Within r²SCAN+rVV10, Ca<sub>2</sub>SbAt (R-3m) is found to have an electron mass (in the ab plane) of 0.41 m_e and an electron mass (along c) of 0.47 m_e.

CePuBr5 (P21/m) was studied in r²SCAN+rVV10, where its nearest neighbours (Ce–Br) equals 2.95 Å and its nearest neighbours (Pu–Br) equals 3.01 Å.